Calculated properties

Ca$_{2}$MgBiAs [Cmc2$_{1}$, No. 36] was studied in DFT-r2SCAN, where its lowest optical phonon at the zone centre (negative if imaginary) equals 53.87 cm⁻¹, its mean lattice thermal conductivity at 300 K equals 1.412 W/(m K) and its mean lattice thermal conductivity at 300 K with a single isotope of each element equals 1.428 W/(m K). YbPdAu$_{4}$ [F$\bar{4}$3m, No. 216] was studied in DFT-r2SCAN, where its volume equals 19.1 Å³ per atom. Within HISS, Nb$_{5}$Fe [P4/mmm, No. 123] (+0.8% biaxial strain in the (001) plane) is found to have a volume of 17.3 Å³ per atom. Within r2SCAN+D3(BJ), In3GaTe4 [R3m] (remark: without LO-TO splitting) is found to have a top optical phonon of 243 cm⁻¹.